First-principles data

Crystal & Case & Method & Remark & Oxygen-17 quadrupolar coupling C_Q [MHz] \\
\hline
amorphous In-Zn oxide (In:Zn = 1:3) & O atom (bonded to 1 In and 3 Zn; 2.81 Å from the defect) at interstitial H (charge -1; as a hydroxyl; nearest metals In at 2.6 Å, Zn at 2.7 Å, In at 2.7 Å, Zn at 2.9 Å and Zn at 2.9 Å) & HSE06 on r2SCAN geometries & such values missed their lab check; a learned potential made the glass; it may ionize in a larger cell; metals trap two of the electrons, and in HSE06 such forms are almost never as stable as charge +1; includes a lasting rearrangement of the glass; the sign means little, as η is near 1 & 3.06 \\
amorphous In-Ga-Zn-O (In:Ga:Zn = 3:2:1) & O atom (bonded to 1 In, 1 Ga and 1 Zn; 3.71 Å from the defect) at interstitial H (charge -1; as a hydroxyl; nearest metals In at 2.6 Å, In at 2.6 Å, Ga at 2.7 Å, In at 2.7 Å and Ga at 3.0 Å) & LAK on r2SCAN geometries & such values missed their lab check; a learned potential made the glass; it may ionize in a larger cell; metals trap two of the electrons, and in HSE06 such forms are almost never as stable as charge +1; the sign means little, as η is near 1 & -3.13 \\